Simulation summary

triclinic C14H9Cl2N3O3S in P-1; r²SCAN+rVV10 shifted to the HSE06 gap; computed absorption onset energy minus bandgap: 0.05 eV; threshold energy for direct absorption of 10 per micrometer: 2.96 eV; α_direct at λ = 589 nm: 0.00 per μm; maximum theoretical PV efficiency for a 0.5-micrometer-thick absorber (direct absorption only): 10.3 %
cubic FeRuIrSi in F-43m; r2SCAN; E_f: -0.4 eV/atom
K3LiPa2S6 in C2/m; r²SCAN+rVV10; V/N: 26 Å³/atom
monoclinic La6SnAs2Te3 in C2/m; r²SCAN+rVV10; PDOS(EF) of lanthanum 5d orbitals per eV per atom of La: 0.58; PDOS(EF) of lanthanum 4f orbitals per eV per atom of La: 0.085; PDOS(EF) of tin 5s orbitals per eV per atom of Sn: 0.002; PDOS(EF) of tin 5p orbitals per eV per atom of Sn: 0.18; PDOS(EF) of arsenic 4s orbitals per eV per atom of As: 0.002; PDOS(EF) of arsenic 4p orbitals per eV per atom of As: 0.057
CaAs2 in Pnma; r2SCAN; real part of the dielectric function at 633 nm: 13; optical dielectric constant (imaginary part, 633 nm): 9.6
MnAl2O4 spinel in Fd-3m; GW (G0W0@r²SCAN); computed smallest valence-to-conduction band separation at the same k-point: 5.28 eV; computed band gap with SOC: 5.27 eV; Z(VBM): 0.77; quasiparticle residue at the bottom of the conduction band: 0.85
Zr6NbIr5 in Cmmm; r2SCAN; Bader partial charge averaged over Zr sites: 1.58 e; Bader partial charge averaged over Nb sites: -0.30 e; Bader partial charge averaged over Ir sites: -1.83 e
monoclinic K3ErCl6 in P2_1/c; r²SCAN+rVV10; c-axis hole effective mass: 4.5 m_0; hole effective mass along b: 11 m_0